Simulation summary

compound; symmetry; theory; mean Bader basin volume (W) [Å³]; mean Bader basin volume (Mo) [Å³]; mean Bader basin volume (Cr) [Å³]
WMoCr; I4mm; DFT (r2SCAN); 16.7; 15.3; 11.2